Relaxed structures from a DFT study of interstitial O near the interface of HfO2/SiO2 on Si(110)

They can include metastable forms and reference structures, such as a clean host or a free molecule. Learned potentials proposed many of the starting structures, and made any amorphous part.

A periodic cell (H4Hf34O131Si122, charge -2), relaxed in r2SCAN:
291
Lattice="10.8885 0 0 0 11.549 0 -0.6497 0.8591 35.8661" pbc="T T T"
Si 2.41 5.919 0.18
Si 6.717 8.051 0.249
Si 6.764 4.029 0.325
Si 8.019 6.069 0.265
Si 1.189 7.973 0.324
Si 2.546 9.929 0.263
Si 7.921 10.104 0.33
Si 6.513 0.444 0.516
Si 8.113 2.121 0.503
Si 2.591 2.206 0.463
Si 1.11 4.012 0.534
Si 1.239 0.301 0.559
Si 3.933 6.036 2.079
Si 5.362 4.14 2.25
Si 5.307 7.98 2.166
Si 3.892 9.875 2.226
Si 9.33 6.05 2.262
Si 10.724 7.981 2.273
Si 9.336 9.924 2.256
Si 10.771 0.243 2.446
Si 5.184 0.283 2.38
Si 9.436 2.169 2.411
Si 3.936 2.26 2.366
Si 10.692 4.127 2.437
Si 2.583 6.046 4.098
Si 6.61 7.957 4.143
Si 6.631 0.246 4.224
Si 7.969 2.176 4.244
Si 6.652 4.135 4.213
Si 7.992 6.056 4.19
Si 1.188 7.956 4.2
Si 2.559 9.86 4.19
Si 7.985 9.87 4.177
Si 1.242 0.255 4.312
Si 2.533 2.224 4.25
Si 1.196 4.155 4.302
Si 5.25 0.238 6.118
Si 3.91 2.182 6.146
Si 5.266 4.101 6.114
Si 3.893 6.022 6.085
Si 9.333 6.038 6.122
Si 5.255 7.93 6.065
Si 10.715 7.934 6.135
Si 3.908 9.857 6.128
Si 9.339 9.862 6.108
Si 10.696 0.235 6.157
Si 9.337 2.171 6.17
Si 10.68 4.104 6.189
Si 1.187 0.214 8.046
Si 6.593 0.228 8.034
Si 2.509 2.155 8.032
Si 6.614 4.075 8.049
Si 2.519 5.962 8.037
Si 7.955 6.009 8.02
Si 6.58 7.92 7.994
Si 7.937 9.828 8.003
Si 7.97 2.14 8.097
Si 1.148 4.064 8.108
Si 1.178 7.91 8.069
Si 2.528 9.828 8.059
Si 9.377 5.985 9.893
Si 5.15 7.861 9.863
Si 9.3 9.815 9.91
Si 10.673 11.708 9.913
Si 5.144 11.775 9.884
Si 9.366 2.101 10.018
Si 3.805 2.166 9.987
Si 5.252 4.027 9.972
Si 10.683 4.056 10.047
Si 3.84 5.917 9.997
Si 10.703 7.91 9.983
Si 3.841 9.816 10.029
Si 6.604 7.811 11.655
Si 7.792 9.823 11.699
Si 6.517 11.796 11.74
Si 6.798 4.006 11.776
Si 8.041 5.978 11.777
Si 1.081 11.696 11.835
Si 8.021 2.026 11.947
Si 2.318 2.145 11.855
Si 1.198 7.85 11.916
Si 2.522 5.931 11.982
Si 2.501 9.807 12.014
Si 0.993 4.061 12.103
O 8.559 9.832 13.149
Si 5.338 4.07 13.516
Si 5.112 0.424 13.589
Si 3.781 2.324 13.614
Si 5.45 7.973 13.639
Si 4.073 6.003 13.807
Si 9.233 5.993 13.793
Si 4.152 9.873 13.759
Si -0.119 11.792 13.833
Si -0.004 7.684 13.91
Si 9.132 1.902 14.084
Si 10.388 3.975 14.072
Si 9.739 9.681 14.259
H 5.96 0.709 14.753
O 6.563 8.315 14.825
O 1.171 0.631 14.864
H 8.257 6.153 14.909
O 3.263 2.777 15.163
O 5.631 3.92 15.196
O 3.526 5.477 15.324
O 0.993 7.474 15.275
O 8.211 1.485 15.441
O 4.054 9.595 15.42
O 0.258 4.222 15.569
O 8.923 9.298 15.657
Si 4.113 4.021 15.841
Si 7.326 9.19 15.937
O 0.759 9.948 16.045
O 6.857 10.747 16.083
Si 1.35 11.442 16.266
Si 1.138 8.452 16.541
Si 7.573 0.56 16.621
Si 3.584 9.864 16.91
O 2.837 11.306 16.869
Si -0.098 4.405 17.113
O 2.593 8.596 17.243
O 7.027 8.44 17.337
O 0.492 0.589 17.417
O 4.066 3.902 17.446
O 9.422 5.26 17.359
O 6.476 1.362 17.547
O 0.091 8.094 17.702
O 8.721 11.641 17.684
O 10.516 2.979 17.824
O 1.056 5.16 17.98
O 4.604 9.949 18.174
Si 0.483 1.792 18.461
O 7.074 5.846 18.649
Si 8.669 5.725 18.683
O 1.948 2.226 19.027
Si 6.502 1.762 19.122
O 9.012 7.324 19.057
Hf 6.85 7.907 19.167
Si 10.515 7.991 19.216
Hf 3.659 3.681 19.342
O 7.317 3.12 19.353
Hf 9.117 11.13 19.513
Si 1.233 5.473 19.581
O 4.769 7.879 19.678
Si 4.233 9.461 19.688
O -0.194 1.113 19.808
O 5.002 2.033 19.779
O 2.814 5.529 19.836
O 7.707 9.593 19.889
O 7.244 0.58 20.004
O 0.555 6.908 19.977
O 10.378 9.415 19.988
O 9.011 4.989 20.091
O 2.729 9.79 20.131
O 0.564 4.285 20.456
O 5.027 4.774 20.482
Hf 7.004 4.535 20.709
O 5.202 10.065 20.835
O 6.707 6.695 21.019
Hf 1.608 1.489 21.108
O 2.998 2.963 21.161
Hf 4.498 6.623 21.419
Hf 6.906 10.731 21.627
O 9.024 11.257 21.561
O 3.174 12.031 21.823
Hf 10.103 4.631 21.913
Hf 4.586 2.105 22.009
O 3.092 7.954 22.02
O 0.729 11.199 22.016
O 6.385 3.067 22.07
O 9.545 7.424 22.08
Hf 2.491 9.999 22.138
Hf 9.988 9.412 22.236
O 8.086 5 22.529
O 7.806 9.183 22.627
O 5.681 12.006 22.629
O 9.442 2.851 22.682
O 3.403 5.566 22.799
Hf 7.739 7.101 22.809
O 1.009 2.183 22.862
O 0.947 8.769 22.939
O 0.53 5.536 22.968
O 5.609 7.397 23.103
Hf 10.144 0.865 23.235
Hf 1.788 6.971 23.443
Hf 7.584 2.906 23.744
O 3.744 2.91 23.753
O 3.779 10.02 23.767
O 8.241 0.966 23.915
O 9.805 10.48 23.906
O 5.978 4.7 24.45
Hf 4.011 4.842 24.545
Hf 4.884 8.497 24.614
O 6.288 10.134 24.618
Hf 4.959 11.684 24.568
O 6.043 1.887 24.783
Hf 1.903 2.311 24.762
O 8.346 6.716 24.751
O 3.334 7.13 24.831
O 0.186 1.147 25.022
O 3.122 0.78 25.269
O 2.069 4.298 25.283
O 0.684 6.814 25.352
Hf 8.277 10.557 25.398
O 7.955 3.525 25.644
Hf 7.152 5.455 26.014
O 5.871 7.098 26
O 9.698 9.218 26.011
Hf 9.798 7.342 26.119
O 8.875 12.038 26.495
O 4.512 9.255 26.594
O 5.267 11.831 26.633
Hf 6.432 2.356 26.731
O 3.888 5.434 26.656
Hf 1.741 5.695 26.812
O 1.592 2.068 26.9
O 7.364 9.853 27.065
Hf -0.109 12.09 27.057
O 4.39 2.591 27.176
O 8.575 6.157 27.334
Hf 3.252 0.816 27.419
O 6.229 4.289 27.403
O 1.741 10.856 27.381
Hf 4.461 7.359 27.459
O 0.137 4.682 27.569
O 2.449 7.571 27.605
Hf 5.726 10.227 27.919
O -0.114 7.422 27.98
Hf 1.118 9.061 28.265
Hf 4.395 4.201 28.422
O 6.801 1.673 28.517
O -0.441 1.782 28.491
O 2.454 4.574 28.482
O -0.506 10.474 28.465
Hf 1.031 3.063 28.726
O 5.358 8.522 28.935
Hf 9.769 5.698 28.986
O 4.904 6.08 29.026
O 4.3 11.464 29.018
O 2.633 1.853 29.269
O 8.023 11.32 29.631
O 8.248 4.651 29.728
Si 9.487 10.658 29.817
Si 7.303 1.187 29.962
O 0.193 4.386 30.131
O 1.73 9 30.072
O 4.691 3.319 30.304
O 9.169 9.181 30.28
Hf 4.108 1.169 30.604
O 8.34 2.22 30.614
O 9.74 6.773 30.645
Hf 5.353 7.238 30.642
O 6.034 0.935 30.92
O -0.503 11.496 30.858
Si 8.17 3.767 31.074
O 7.219 7.548 31.052
Si 8.779 7.931 31.206
O 3.988 8.431 31.358
Si 2.392 8.509 31.491
O 0.425 2.338 31.579
Si 0.056 3.926 31.703
Si 5.186 4.066 31.716
O 4.819 5.613 31.701
O 6.785 3.924 31.878
O 1.802 7.052 31.873
Si -0.232 0.926 32.105
O 9.392 4.106 32.104
O 3.29 11.78 32.104
O 1.107 4.685 32.657
O 9.011 8.411 32.728
O 1.989 9.527 32.665
O 4.41 3.115 32.794
O 9.285 1.177 32.909
Si 2.274 11.048 33.14
O 0.858 11.811 33.068
Si 1.285 6.234 33.169
O -0.194 6.673 33.605
Si 9.594 7.748 34.071
Si 4.357 3.104 34.441
O 2.269 6.473 34.445
Si 8.979 1.225 34.498
O 2.746 10.995 34.689
O 8.163 2.571 34.896
O 2.812 3.129 34.904
O 5.132 4.461 34.899
O 8.424 6.964 34.853
H 5.171 8.892 34.915
O 8.197 11.403 34.878
O 5.046 1.737 34.976
O -0.594 8.898 34.96
O -0.476 1.328 35.193
H -0.476 4.707 35.249

A periodic cell (H4Hf34O131Si122), relaxed in r2SCAN:
291
Lattice="10.8885 0 0 0 11.549 0 -0.6497 0.8591 35.8661" pbc="T T T"
Si 2.373 5.858 0.156
Si 7.99 6.002 0.243
Si 6.676 7.976 0.229
Si 2.516 9.869 0.241
Si 6.728 3.963 0.318
Si 1.154 7.915 0.308
Si 7.873 10.035 0.308
Si 2.552 2.14 0.437
Si 1.2 0.23 0.547
Si 6.466 0.374 0.497
Si 8.07 2.049 0.491
Si 1.073 3.946 0.505
Si 3.893 5.969 2.064
Si 5.323 4.076 2.247
Si 9.303 5.987 2.245
Si 5.27 7.916 2.154
Si 3.852 9.808 2.214
Si 9.301 9.859 2.235
Si 3.896 2.19 2.346
Si 10.694 7.921 2.27
Si 5.144 0.215 2.371
Si 10.735 0.178 2.442
Si 9.402 2.105 2.395
Si 10.661 4.062 2.414
Si 2.558 5.995 4.097
Si 6.581 7.905 4.129
Si 6.604 0.196 4.207
Si 7.95 2.128 4.236
Si 2.509 2.171 4.243
Si 6.626 4.082 4.205
Si 7.971 6.009 4.182
Si 1.156 7.901 4.202
Si 2.533 9.806 4.192
Si 7.959 9.819 4.17
Si 1.212 0.199 4.304
Si 1.169 4.1 4.278
Si 5.246 0.216 6.113
Si 3.901 2.154 6.133
Si 5.259 4.077 6.121
Si 3.88 5.991 6.078
Si 9.317 6.007 6.117
Si 5.245 7.905 6.066
Si 10.703 7.909 6.145
Si 3.9 9.828 6.122
Si 9.322 9.827 6.101
Si 10.687 0.209 6.167
Si 9.328 2.142 6.161
Si 10.674 4.084 6.185
Si 6.596 0.228 8.028
Si 2.523 2.162 8.041
Si 2.529 5.975 8.043
Si 7.962 6.006 8.034
Si 6.573 7.907 7.996
Si 7.938 9.83 8.011
Si 1.188 0.215 8.053
Si 7.978 2.146 8.102
Si 1.156 4.069 8.099
Si 6.611 4.07 8.054
Si 1.189 7.921 8.067
Si 2.541 9.841 8.065
Si 5.173 0.254 9.896
Si 9.403 6.017 9.895
Si 5.168 7.892 9.888
Si 9.324 9.846 9.909
Si 10.696 11.746 9.932
Si 9.387 2.139 10.023
Si 3.828 2.185 9.992
Si 5.275 4.057 9.995
Si 3.857 5.942 10.009
Si -0.158 7.945 9.995
Si 3.86 9.85 10.036
Si -0.178 4.092 10.053
Si 6.641 7.856 11.668
Si 7.832 9.871 11.717
Si 6.549 0.293 11.75
Si 6.836 4.054 11.795
Si 8.083 6.027 11.786
Si 2.35 2.187 11.864
Si 1.227 7.898 11.928
Si 1.111 11.738 11.857
Si 8.058 2.073 11.968
Si 2.549 5.978 12.01
Si 2.539 9.856 12.041
Si 1.022 4.099 12.108
O 8.617 9.899 13.147
Si 5.373 4.125 13.534
Si 5.148 0.482 13.604
Si 3.816 2.381 13.617
Si 5.495 8.026 13.659
Si 9.27 6.044 13.806
Si 4.109 6.055 13.827
Si 4.2 9.923 13.79
Si 0.026 7.74 13.927
Si -0.082 11.839 13.865
Si 9.164 1.942 14.109
Si 10.422 4.027 14.098
Si 9.775 9.733 14.287
H 6.006 0.787 14.752
O 6.624 8.363 14.814
O 1.207 0.681 14.878
H 8.282 6.204 14.909
O 3.287 2.84 15.146
O 5.656 3.968 15.202
O 3.56 5.53 15.329
O 1.031 7.512 15.266
O 8.236 1.537 15.444
O 4.107 9.627 15.432
O 0.291 4.269 15.574
O 8.958 9.338 15.666
Si 4.137 4.069 15.862
Si 7.358 9.236 15.96
O 0.804 9.978 16.012
O 6.894 10.797 16.053
Si 1.385 11.473 16.278
Si 1.17 8.487 16.545
Si 7.602 0.6 16.636
Si 3.622 9.897 16.928
O 2.88 11.34 16.854
Si -0.076 4.428 17.128
O 2.627 8.63 17.234
O 7.041 8.483 17.341
O 0.517 0.596 17.426
O 9.438 5.273 17.353
O 6.494 1.392 17.546
O 4.08 3.934 17.451
O 0.114 8.136 17.692
O 8.75 11.671 17.68
O 10.542 2.985 17.796
O 1.077 5.185 17.982
O 4.634 9.983 18.189
Si 0.499 1.807 18.47
O 7.09 5.874 18.63
Si 8.682 5.745 18.681
O 1.962 2.242 19.027
O 9.034 7.345 19.038
Si 6.516 1.783 19.13
Hf 6.865 7.923 19.183
Si 10.531 8.016 19.21
O 7.336 3.139 19.35
Hf 3.668 3.705 19.36
Hf 9.124 11.143 19.525
Si 1.247 5.497 19.59
O 4.789 7.9 19.677
Si 4.259 9.482 19.706
O -0.186 1.132 19.808
O 5.014 2.055 19.777
O 2.829 5.55 19.841
O 7.723 9.609 19.896
O 7.25 0.593 20.005
O 0.577 6.939 19.966
O 10.393 9.439 19.98
O 9.023 5.008 20.085
O 2.752 9.81 20.134
O 0.572 4.305 20.448
O 5.043 4.789 20.483
Hf 7.02 4.548 20.713
O 5.228 10.079 20.853
O 6.728 6.713 21.011
Hf 1.618 1.493 21.117
O 3.01 2.975 21.161
Hf 4.512 6.638 21.43
O 9.04 11.271 21.56
Hf 6.925 10.752 21.655
O 3.188 12.043 21.826
Hf 10.113 4.634 21.916
Hf 4.601 2.112 22.003
O 3.105 7.962 22.02
O 0.743 11.208 22.014
O 6.399 3.072 22.063
O 9.56 7.438 22.076
Hf 2.506 10.005 22.148
Hf 10.008 9.422 22.24
O 8.098 5.014 22.522
O 7.822 9.196 22.633
O 5.674 12.02 22.643
O 9.448 2.859 22.691
O 3.419 5.568 22.798
Hf 7.758 7.111 22.812
O 1.017 2.193 22.86
O 0.963 8.776 22.943
O 0.542 5.54 22.962
O 5.625 7.396 23.103
Hf 10.149 0.873 23.241
Hf 1.797 6.974 23.448
O 3.764 2.893 23.747
Hf 7.587 2.903 23.751
O 3.791 10.018 23.772
O 8.237 0.959 23.894
O 9.819 10.485 23.907
O 5.989 4.686 24.446
Hf 4.023 4.836 24.544
Hf 4.893 8.491 24.62
O 6.297 10.13 24.616
Hf 4.971 11.678 24.586
O 6.055 1.878 24.798
Hf 1.913 2.302 24.764
O 8.354 6.716 24.751
O 3.345 7.123 24.831
O 0.191 1.149 25.023
O 3.132 0.768 25.269
O 2.082 4.286 25.279
O 0.693 6.804 25.351
Hf 8.288 10.539 25.401
O 7.968 3.517 25.647
Hf 7.16 5.446 26.013
O 5.876 7.084 25.999
O 9.72 9.212 26.011
Hf 9.807 7.333 26.12
O 8.875 12.028 26.489
O 4.526 9.242 26.598
O 5.277 11.811 26.643
Hf 6.451 2.344 26.742
O 3.895 5.421 26.654
Hf 1.747 5.684 26.812
O 1.602 2.052 26.897
O 7.375 9.826 27.063
Hf -0.106 12.071 27.055
O 4.402 2.569 27.179
O 8.582 6.144 27.335
Hf 3.259 0.796 27.42
O 6.236 4.278 27.402
O 1.742 10.841 27.381
Hf 4.469 7.345 27.46
O 0.141 4.664 27.567
O 2.457 7.558 27.604
Hf 5.742 10.209 27.926
O -0.105 7.399 27.981
Hf 1.122 9.044 28.26
Hf 4.398 4.183 28.414
O 6.802 1.654 28.529
O -0.432 1.757 28.494
O 2.458 4.561 28.48
O -0.508 10.451 28.465
Hf 1.038 3.045 28.708
O 5.359 8.506 28.944
Hf 9.771 5.671 28.979
O 4.905 6.061 29.028
O 4.301 11.44 29.023
O 2.634 1.834 29.27
O 8.02 11.295 29.641
O 8.248 4.626 29.731
Si 9.485 10.629 29.814
Si 7.301 1.163 29.972
O 0.189 4.342 30.134
O 1.728 8.978 30.073
O 4.691 3.294 30.299
O 9.164 9.154 30.284
Hf 4.103 1.143 30.599
O 8.34 2.193 30.628
O 9.748 6.741 30.647
Hf 5.348 7.215 30.639
O 6.029 0.913 30.931
O -0.498 11.456 30.863
Si 8.164 3.744 31.075
O 7.217 7.508 31.05
Si 8.775 7.895 31.192
O 3.981 8.401 31.373
Si 2.386 8.484 31.487
O 0.414 2.3 31.618
Si 0.045 3.888 31.701
Si 5.182 4.042 31.703
O 4.81 5.588 31.708
O 6.779 3.898 31.886
O 1.789 7.028 31.878
Si -0.243 0.884 32.109
O 9.384 4.079 32.114
O 3.272 11.764 32.115
O 1.096 4.649 32.662
O 8.997 8.363 32.727
O 1.976 9.494 32.67
O 4.4 3.085 32.784
O 9.262 1.113 32.907
Si 2.258 11.017 33.131
O 0.834 11.772 33.1
Si 1.276 6.196 33.155
O -0.192 6.636 33.639
Si 9.567 7.693 34.06
Si 4.322 3.05 34.416
O 2.26 6.418 34.448
Si 8.931 1.154 34.479
O 2.73 10.945 34.694
O 8.398 6.897 34.845
O 8.108 2.496 34.891
O 2.777 3.061 34.892
O 5.082 4.404 34.917
H 5.123 8.811 34.904
O 8.143 11.332 34.863
O 5.005 1.683 34.971
O 10.233 8.843 34.986
O -0.547 1.257 35.222
H -0.525 4.634 35.234

A periodic cell (H4Hf34O131Si122), relaxed in r2SCAN:
291
Lattice="10.8885 0 0 0 11.549 0 -0.6497 0.8591 35.8661" pbc="T T T"
Si 2.418 5.855 0.141
Si 8.031 5.996 0.241
Si 6.724 7.973 0.223
Si 2.556 9.866 0.23
Si 6.769 3.958 0.311
Si 1.196 7.911 0.298
Si 7.92 10.032 0.311
Si 2.597 2.135 0.439
Si 1.241 0.23 0.523
Si 6.512 0.371 0.5
Si 8.112 2.048 0.482
Si 1.123 3.942 0.496
Si 3.943 5.967 2.05
Si 5.322 7.912 2.148
Si 5.37 4.071 2.241
Si 9.354 5.978 2.235
Si 3.902 9.805 2.199
Si 9.348 9.853 2.237
Si 3.947 2.183 2.344
Si 10.74 7.915 2.258
Si 5.197 0.209 2.379
Si 10.78 0.172 2.411
Si 9.453 2.101 2.377
Si 10.712 4.057 2.401
Si 2.608 5.995 4.081
Si 6.651 7.897 4.116
Si 6.662 0.191 4.219
Si 8.008 2.124 4.222
Si 2.559 2.164 4.237
Si 6.681 4.077 4.194
Si 8.031 5.997 4.172
Si 1.202 7.896 4.185
Si 2.584 9.798 4.171
Si 8.016 9.815 4.178
Si 1.262 0.191 4.263
Si 1.223 4.096 4.263
Si 3.95 6.002 6.05
Si 5.325 7.898 6.049
Si 5.302 0.206 6.128
Si 10.741 0.197 6.121
Si 3.963 2.147 6.12
Si 9.388 2.139 6.145
Si 5.309 4.076 6.104
Si 9.369 5.998 6.111
Si 10.75 7.902 6.126
Si 3.977 9.805 6.081
Si 9.37 9.82 6.12
Si 10.742 4.083 6.176
Si 1.318 11.711 7.935
Si 2.602 2.142 8.032
Si 6.644 4.067 8.045
Si 2.624 6.007 8.018
Si 7.994 6.001 8.019
Si 1.23 7.914 8.041
Si 6.614 7.905 8.01
Si 2.638 9.793 8.014
Si 7.982 9.823 8.043
Si 6.639 0.216 8.063
Si 8.008 2.145 8.073
Si 1.282 4.095 8.055
Si -0.08 11.685 9.75
Si 9.639 2.143 9.78
Si 9.418 6.016 9.88
Si 5.255 7.902 9.945
Si 3.876 2.15 10.011
Si 5.288 4.043 9.981
Si -0.07 4.154 9.967
Si 3.91 5.954 10.019
Si -0.147 7.948 9.958
Si 3.902 9.834 10.021
Si 9.352 9.856 9.954
Si 5.25 11.766 9.972
O 9.192 1.975 11.352
Si 1.083 11.75 11.745
Si 2.34 2.18 11.839
Si 6.782 4.073 11.815
Si 8.098 5.998 11.789
Si 6.717 7.89 11.77
Si 1.227 7.889 11.873
Si 8.031 9.853 11.941
Si 6.556 11.735 11.909
Si 2.519 5.957 11.976
Si 2.505 9.869 11.972
Si 1.003 4.084 12.103
Si 7.854 2.068 12.288
Si 5.301 4.135 13.54
Si 3.775 2.363 13.615
Si 5.067 0.437 13.682
Si 5.383 8.01 13.672
Si -0.207 11.764 13.698
Si 4.015 6.04 13.814
Si 9.268 6.01 13.808
Si -0.085 7.794 13.792
Si 4.066 9.905 13.783
Si 9.482 9.706 13.857
Si 10.414 3.999 14.166
Si 9.107 1.922 14.264
O 1.166 0.391 14.664
H 5.862 0.753 14.875
H 8.257 6.239 14.88
O 6.35 8.309 14.967
O 3.217 2.827 15.135
O 5.574 3.981 15.211
O 0.82 7.775 15.204
O 3.456 5.521 15.315
O 8.736 9.339 15.293
O 3.808 9.597 15.396
O 8.238 1.509 15.61
O 0.253 4.242 15.661
Si 4.048 4.068 15.86
Si 7.258 9.212 15.945
O 6.803 10.768 16.115
Si 1.222 11.543 16.219
O 0.418 10.144 16.319
Si 0.887 8.618 16.575
Si 7.559 0.531 16.72
Si 3.404 9.893 16.914
O 2.685 11.35 16.872
O 0.46 1.101 17.059
Si -0.129 4.507 17.2
O 2.358 8.687 17.253
O 4 3.936 17.45
O 9.403 5.391 17.364
O 7.177 8.484 17.371
O 6.456 1.333 17.613
O -0.116 8.058 17.686
O 8.729 11.555 17.709
O 10.417 3.169 18.037
O 1.062 5.262 18.003
O 4.491 9.93 18.116
Si 0.455 1.919 18.425
Si 8.632 5.748 18.72
O 7.041 5.872 18.651
O 1.919 2.296 19.026
Si 6.48 1.773 19.177
O 8.967 7.32 19.194
Hf 6.841 7.927 19.202
Si 10.459 8.009 19.25
O 7.282 3.142 19.36
Hf 3.631 3.714 19.371
Si 1.244 5.555 19.611
Hf 9.112 11.119 19.563
O -0.145 1.028 19.679
O 4.762 7.91 19.677
Si 4.207 9.486 19.674
O 4.971 2.047 19.799
O 2.829 5.584 19.86
O 7.692 9.603 19.938
O 0.586 6.999 19.987
O 10.364 9.44 20.005
O 7.241 0.604 20.052
O 8.984 4.967 20.096
O 2.71 9.804 20.142
O 0.567 4.378 20.482
O 5.01 4.774 20.509
Hf 6.986 4.541 20.738
O 5.203 10.125 20.776
O 6.691 6.71 21.027
Hf 1.596 1.467 21.093
O 2.971 2.966 21.163
Hf 4.474 6.634 21.426
O 9.016 11.274 21.592
Hf 6.887 10.744 21.658
O 3.159 12.033 21.813
Hf 10.087 4.652 21.934
Hf 4.568 2.109 22.007
O 3.074 7.961 22.027
O 0.709 11.2 22.008
O 6.372 3.058 22.076
O 9.536 7.428 22.105
Hf 2.473 9.996 22.154
Hf 9.981 9.418 22.272
O 8.065 5.012 22.541
O 5.636 12.012 22.648
O 9.43 2.863 22.689
O 7.798 9.195 22.656
O 0.998 2.171 22.843
O 3.392 5.57 22.807
Hf 7.724 7.109 22.83
O 0.511 5.538 23.006
O 0.937 8.775 22.967
O 5.594 7.403 23.11
Hf 10.128 0.876 23.249
Hf 1.774 6.97 23.465
O 3.741 2.896 23.748
Hf 7.568 2.905 23.759
O 3.769 10.017 23.772
O 8.219 0.967 23.908
O 9.807 10.492 23.93
O 5.972 4.684 24.458
Hf 4.006 4.838 24.55
Hf 4.869 8.492 24.63
O 6.272 10.131 24.627
Hf 4.948 11.679 24.591
O 6.035 1.876 24.806
Hf 1.893 2.305 24.757
O 8.334 6.703 24.763
O 3.326 7.118 24.843
O 0.173 1.163 25.027
O 3.109 0.772 25.267
O 2.068 4.287 25.284
O 0.682 6.812 25.368
Hf 8.264 10.541 25.411
O 7.951 3.514 25.657
Hf 7.143 5.441 26.028
O 5.863 7.085 26.006
O 9.678 9.197 26.012
Hf 9.788 7.324 26.13
O 8.865 12.029 26.495
O 4.504 9.239 26.609
O 5.248 11.809 26.647
Hf 6.439 2.339 26.75
O 3.887 5.417 26.66
Hf 1.739 5.684 26.819
O 1.59 2.057 26.898
O 7.356 9.845 27.079
Hf -0.118 12.075 27.057
O 4.392 2.57 27.185
O 8.567 6.14 27.349
Hf 3.243 0.8 27.421
O 6.229 4.269 27.42
O 1.734 10.842 27.38
Hf 4.459 7.341 27.47
O 0.131 4.665 27.57
O 2.447 7.554 27.611
Hf 5.717 10.211 27.934
O -0.119 7.403 27.991
Hf 1.118 9.043 28.262
Hf 4.386 4.181 28.422
O 6.8 1.621 28.526
O -0.439 1.757 28.499
O 2.447 4.566 28.489
O -0.513 10.449 28.456
Hf 1.031 3.046 28.71
O 5.355 8.502 28.948
Hf 9.767 5.672 28.987
O 4.901 6.058 29.036
O 4.286 11.442 29.027
O 2.633 1.844 29.271
O 8.248 4.626 29.741
O 8.03 11.285 29.669
Si 9.498 10.626 29.817
Si 7.304 1.153 29.975
O 0.187 4.342 30.136
O 1.739 8.981 30.071
O 4.7 3.296 30.303
O 9.2 9.146 30.29
Hf 4.106 1.147 30.599
O 8.34 2.191 30.624
Hf 5.358 7.213 30.642
O 9.752 6.731 30.663
O 6.03 0.909 30.932
O -0.469 11.453 30.852
O 7.226 7.523 31.05
Si 8.173 3.738 31.081
Si 8.787 7.895 31.199
O 3.995 8.402 31.375
Si 2.399 8.48 31.48
O 0.433 2.297 31.612
Si 0.055 3.882 31.702
Si 5.196 4.04 31.708
O 4.826 5.586 31.716
O 6.791 3.894 31.897
O 1.81 7.018 31.86
Si -0.219 0.877 32.1
O 9.395 4.065 32.12
O 3.285 11.751 32.106
O 1.113 4.642 32.657
O 9.011 8.364 32.733
O 1.984 9.482 32.669
O 4.42 3.074 32.785
O 9.282 1.101 32.895
Si 1.303 6.19 33.143
Si 2.275 11.005 33.123
O 0.854 11.765 33.095
O -0.161 6.638 33.629
Si 9.599 7.692 34.057
Si 4.359 3.042 34.417
O 2.295 6.414 34.43
Si 8.972 1.156 34.471
O 2.763 10.937 34.679
O 8.44 6.885 34.846
O 8.141 2.493 34.878
O 2.815 3.057 34.892
O 5.122 4.397 34.911
H 5.172 8.809 34.898
O 8.203 11.33 34.877
O 5.042 1.677 34.978
O -0.619 8.841 34.98
O -0.496 1.285 35.192
H -0.471 4.625 35.223
